First-principles data

RPBE//rev-vdW-DF2 predicts that the surface reaction IrCl₂_ads → IrCl_ads + Cl_ads on single-crystal Ir(111) (remark: a bond is so stretched that an adsorbate may be little more than its pieces) has an energy barrier for the surface reaction from the adsorbed initial state of 0.15 eV.

RPBE//rev-vdW-DF2 gives the dissociation of SiI₃N(C(CH₃)(NCH(CH₃)₂))(CH(CH₃)₂)* into SiI₂N(C(CH₃)(NCH(CH₃)₂))(CH(CH₃)₂)* and I* on Ni-terminated δ-Ni₂Si(100) (b < a < c setting) (remark: a lower, chelated state may have been missed; further bonds break past the saddle; the reactant is unbound in this method, so this means little) an energy barrier for the surface reaction from the adsorbed initial state of 0.12 eV.

optB88-vdW//rev-vdW-DF2 predicts that the reaction Pt(cyclo[C(CH2)CHCHCHCH])* → Pt* + cyclo[C(CH2)CHCHCHCH]* on Si-terminated PtSi(011) (axes b < a < c) (remark: the same calculation in rev-vdW-DF2 missed its lab check; the saddle has no imaginary mode on a rigid slab) has an energy barrier for the surface reaction from the adsorbed initial state of 0.50 eV.

r2SCAN+rVV10//rev-vdW-DF2 predicts that the reaction Mo(N(CH3)2)4* → Mo(N(CH3)2)3* + N(CH3)2* on Mo(110) precovered with 11.4 O per nm² (lateral cell area: 1.75 nm²) (remark: the same calculation in rev-vdW-DF2 missed its lab check on clean surfaces' barriers; includes a transfer of charge that depends on the cell, and is probably overstated; an adsorbed state may be short-lived; it may split as it lands; the layer has a lower arrangement that the search missed; the saddle has no imaginary mode on a rigid slab; the layer rearranges into a higher form than its reference, and a lower one may exist; getting through the layer probably has a higher barrier) has an energy barrier for the surface reaction from the adsorbed initial state of 0.13 eV.

optB88-vdW//rev-vdW-DF2 gives H atom transfer from adsorbed C₂H₆ to the Si-terminated (112) surface of tetragonal MoSi₂, leaving C₂H₅* (remark: the same calculation in rev-vdW-DF2 missed its lab check) an energy barrier for the surface reaction from the adsorbed initial state of 1.47 eV and a transition-state level on the energy profile, with the gas-phase reactant as zero of 1.18 eV.

RPBE//rev-vdW-DF2 gives the reaction Cu(hfac)2* → Cu(CF3C(O)CC(CF3)O)(hfac)* + H* on Al-terminated θ-CuAl2(001) precovered with 3.8 C2H5 per nm² (1.83 nm² cell, hfac: hexafluoroacetylacetonate) (remark: the surface itself rearranges; the barrier may be too high, as the path starts above the reactants' lowest state; the layer rearranges into a higher form than its reference, and a lower one may exist; the reactant is unbound in this method, so this means little) an energy barrier for the surface reaction from the adsorbed initial state of 2.33 eV.

rev-vdW-DF2 gives the reaction BHF* → BF* + H* on Pt(111) (remark: this method missed its lab check; the saddle is mainly another motion than the bond's breaking) an energy barrier for the surface reaction from the adsorbed initial state of 0.05 eV.

rev-vdW-DF2 predicts that the reaction TiCpCl2* → TiCl2* + (Cp)* on N/Ti-terminated TiN(100) (remark: this method missed its lab check; DFT didn't follow the whole path) has an energy barrier for the surface reaction from the adsorbed initial state of 1.23 eV.

optB88-vdW//rev-vdW-DF2 predicts that the decomposition of surface-bound CH₃OH to surface-bound CH₃ and OH on silicon-terminated TaSi₂(101̄2) (remark: the same calculation in rev-vdW-DF2 missed its lab check; a structure isn't fully relaxed; a lower path, on which other bonds change too, may exist) has an energy barrier for the surface reaction from the adsorbed initial state of 1.07 eV and a transition-state level on the energy profile, with the gas-phase reactant as zero of 0.45 eV.

rev-vdW-DF2 predicts that the decomposition of surface-bound CHOH to surface-bound CH and OH on silicon-terminated Mo₃Si(110) (remark: this method missed its lab check) has an energy barrier for the surface reaction from the adsorbed initial state of 0.41 eV.

rev-vdW-DF2 gives HCO* decomposition to CO* + H* over Mo/N-terminated β-Mo₂N(001) (remark: this method missed its lab check) an energy barrier for the surface reaction from the adsorbed initial state of 0.35 eV.

RPBE//rev-vdW-DF2 gives the surface reaction BH₂Cl_ads → BH₂_ads + Cl_ads on single-crystal Cu(111) an energy barrier for the surface reaction from the adsorbed initial state of 0.37 eV and a transition-state level on the energy profile, with the gas-phase reactant as zero of 0.11 eV.